When Hf2ZrNbN4 (space group Pmmm) is calculated with vdW-DF-cx, the N(E) within ~0.2 eV of EF is 0.332 states/eV per atom. We ran DFT (PBEsol) on La2Pd2SiAs (space group P-6m2, #187) (at 2 GPa) and found that its N(E) within ~0.2 eV of EF is 0.587 states/eV per atom. We ran sX-LDA on HfSnS2Se2 (space group Cm, #8) (-4.5% uniaxial strain along [001]) and found that its N(E) within ~0.2 eV of EF is 0.046 states/eV per atom. We ran MS1 on Ca5Mg (space group P-6m2) and found that its N(E) within ~0.2 eV of EF is 1.105 states/eV per atom. When MnRh2Ti (space group Fm-3m, #225) is calculated with DFT (PBEsol), the N(E) within ~0.2 eV of EF is 0.343 states/eV per atom, the Fermi-surface average of vF is 3.631 10⁵ m/s, the spin polarization P close to the Fermi level is -19.23 % and the maximum site-projected spin moment is 3.753 μ_B. We ran r2SCAN+D3(BJ) on Nb3S3SeTe2 (space group Cm) and found that its N(E) within ~0.2 eV of EF is 0.831 states/eV per atom. We ran vdW-DF-cx on Y2ZnSi (space group Amm2, #38) and found that its N(E) within ~0.2 eV of EF is 0.960 states/eV per atom and its Fermi-surface average of vF is 2.310 10⁵ m/s. When MnFeB2 (space group Amm2, #38) (+3% biaxial strain in the (001) plane) is calculated with HISS, the N(E) within ~0.2 eV of EF is 0.219 states/eV per atom, the spin polarization P close to the Fermi level is 9.94 %, the maximum site-projected spin moment is 3.540 μ_B, the strain energy per atom is 14.92 meV atom⁻¹ and the mean in-plane normal stress in the tension-positive convention is 8.383 GPa. We ran DFT (r2SCAN) on WMnNiAl (space group F-43m) and found that its N(E) within ~0.2 eV of EF is 1.061 states/eV per atom and its Fermi-surface average of vF is 2.668 10⁵ m/s. When VTi2SiC4 (space group P3m1, #156) (on the lattice of TaTi2SiC4) is calculated with DFT (r2SCAN), the N(E) within ~0.2 eV of EF is 0.335 states/eV per atom. We ran hybrid DFT (HSE06) on NbMn4Cd (space group F-43m, #216) and found that its N(E) within ~0.2 eV of EF is 0.370 states/eV per atom, its spin polarization P close to the Fermi level is 37.52 % and its maximum site-projected spin moment is 4.067 μ_B. When Co2FeZn (space group P4/mmm, #123) is calculated with DFT (PBEsol), the N(E) within ~0.2 eV of EF is 0.896 states/eV per atom, the Fermi-surface average of vF is 2.117 10⁵ m/s, the spin polarization P close to the Fermi level is -49.42 %, the GH is 78.06 GPa, the isotropic Young's modulus in the Voigt–Reuss–Hill (VRH) scheme is 206.8 GPa and the C11 is 351.3 GPa.